HISS gives Sc2FeZn4Ge2 [I4/mmm, no. 139] a theoretical E_g of 0.0 eV.